Calculated properties

Task: estimate the r²SCAN+rVV10//rev-vdW-DF2 result for the reaction Ru(C6H6)(chd)(g) + 24 H2O(g) → Ru(s) + 12 CO2(g) + 31 H2(g) (chd: 1,3-cyclohexadiene) (remark: this method missed its lab check, putting depositions too far uphill).
Answer: ZPE-uncorrected reaction energy (electronic energies only) 12.47 eV, reaction Gibbs energy at 200 °C with all gaseous species at partial pressures of 1 bar -2.12 eV, reaction Gibbs energy at 300 °C with all gaseous species at partial pressures of 1 bar -4.03 eV and reaction Gibbs energy at 400 °C with all gaseous species at partial pressures of 1 bar -6.03 eV

Task: estimate the rev-vdW-DF2 result for the reaction MoO2(acac)2(g) + 1/4 O2(g) → Mo(s) + 7/2 CH3CHO(g) + 3 CO(g) (acac: acetylacetonate) (remark: this method missed its lab check, putting depositions too far uphill).
Answer: ZPE-uncorrected reaction energy (electronic energies only) 5.69 eV, reaction Gibbs energy at 200 °C with all gaseous species at partial pressures of 1 bar 1.04 eV, reaction Gibbs energy at 300 °C with all gaseous species at partial pressures of 1 bar 0.16 eV and reaction Gibbs energy at 400 °C with all gaseous species at partial pressures of 1 bar -0.70 eV